Calculated properties

Calculations on SrOF in C2/m, #12 with DD-RSH-CAM yield a calculated minimum vertical band gap of 8.943 eV. With PBEsol+U, we obtain for SrMg<sub>2</sub>Si<sub>2</sub>O<sub>7</sub> in Imm2, #44 a calculated minimum vertical band gap of 4.337 eV. With HSE, we obtain for CaO3 in Aea2 (+0.5% biaxial strain in the (001) plane) a calculated minimum vertical band gap of 4.669 eV. With HSE, we obtain for Mg<sub>2</sub>Cd<sub>5</sub>S<sub>7</sub> in R3m, #160 a calculated minimum vertical band gap of 2.490 eV. Calculations on Ag<sub>2</sub>InAlO<sub>4</sub> in P-3m1, #164 with r2SCANh yield a calculated minimum vertical band gap of 2.820 eV. With LDA, we obtain for GeSi<sub>2</sub> in I4<sub>1</sub>/amd, #141 ((001)-plane biaxial strain: +2.4%, cell clamped out of plane) a calculated minimum vertical band gap of 0.214 eV. With HSE, we obtain for AgHg<sub>2</sub>InS<sub>4</sub> in I-42m, #121 (+3% uniaxial strain parallel to [001]) a calculated minimum vertical band gap of 0.924 eV, an elastic strain energy of 2.015 meV atom⁻¹ and a uniaxial stress (+ tensile, − compressive) of 0.885 GPa. Calculations on Na<sub>2</sub>YScS<sub>4</sub> in P-3m1, #164 with LDA yield a calculated minimum vertical band gap of 2.212 eV.